HSE06 predicts that As on N's site next to As on N's site in wurtzite GaN (space group P63mc) (charge +1, spin 1/2, about Cs symmetry, nucleus: Ga with 3 N at 1.92 Å and 1 As at 2.34 Å, 2.34 Å from the atom with the most spin, mean of 2 alike) has a CQ(⁶⁹Ga) of 28.1 MHz, a η_EFG of 0.07, a spin-up minus spin-down electron count in the atom's Voronoi cell of 0.069 electrons, a s-orbital spin population in the atom's PAW sphere of 0.007 electrons, a p contribution to the site's PAW-sphere spin magnetisation of 0.036 electrons and a d-projected spin magnetization within the atom's PAW sphere of 0.010 electrons.